Calculations on Au2CdGeSe4 (space group Amm2, no. 38) with DFT-HSE06 yield an electronic density of states near the Fermi level (within about 0.2 eV) of 0.223 states/eV per atom. With PET-OMat-S (machine-learned potential), we obtain for Au2Cu2SnBi (space group Fmm2, no. 42) an average volume per atom of 20 Å^3/atom. With PET-MAD-S 1.6 (machine-learned potential), we obtain for Zr2Au4Ag3 (space group C2/m) a lowest optical phonon frequency at Γ (imaginary shown as negative) of 48.66 cm-1. Calculations on C8H18N2O4 (space group C2/m) (at 1 GPa) with HSE06+D3(BJ) yield a lowest optical phonon frequency at Γ (imaginary shown as negative) of -118.2 cm-1.